{"formula": "LaCu₉Zn₄", "sg": "I4/mcm", "xc": "r²SCAN", "calculated band gap [eV]": 0.0}
{"formula": "TaWC", "sg": "P3m1", "xc": "r2SCAN, intrinsic part, bands filled at 300 K", "spin Hall conductivity in r2SCAN with the spin along its own flow [ħ/e S/cm]": 240, "spin Hall conductivity in r2SCAN [ħ/e S/cm]": -230}